Computed values

We ran r²SCAN on O₉Pb₃Sc₄ in R3̄, No. 148 and found that its E_form is -2.76 eV per atom.
We ran HSE06 on CaIr2SiPb in I4mm and found that its E_form is -0.60 eV per atom.